DFT results

[DFT (r2SCAN)] In5 Ti3 (P2₁/m): minimum titanium–indium bond distance d_min = 2.85 Å, dNN(In–In) = 2.91 Å
[DFT (r2SCAN)] PdAl6Si2 (P-62m): CIELAB lightness = 87, a* (CIELAB colour) = -1, CIE 1976 b* coordinate = -2, C* = 2